Simulation summary

Pca2_1 HfO2 (001) slab in vacuum (6 cation layers), polar axis c, 1×2 cell, with 2 × (OH⁻ added on the positive face and H⁺ added on the negative face), doped with 2 N for O and 1 O vacancy per 52 Å² cell, dopants in the outermost cation layer at the polarization's positive face by r2SCAN+rVV10 (remark: not checked against measurements; includes a lasting rearrangement of the host) => average number of cations coordinated to N 4, mean distance from N to its bonded neighbours 2.170 Å, average Bader charge of N -1.69 e, mean number of cations bound to NH2 2, mean bond length of NH2 2.27 Å, mean Bader charge of NH2 -0.61 e
vacuum-separated Hf0.5Zr0.5O2 (101) slab containing 6 cation planes and constructed from the tetragonal structure (space group P42/nmc), indexed on a 3.6 × 3.6 × 5.2 Å cell, Hf and Zr in alternate planes, bare, doped with 1 N for O and 1 F for O per 45 Å² cell, dopants in the outermost cation layer by r2SCAN+rVV10 (remark: not checked against measurements; the doped film is only metastable) => average number of cations coordinated to N 4, mean distance from N to its bonded neighbours 2.100 Å, average Bader charge of N -1.65 e, average number of cations coordinated to F 2, mean distance from F to its bonded neighbours 2.290 Å, average Bader charge of F -0.82 e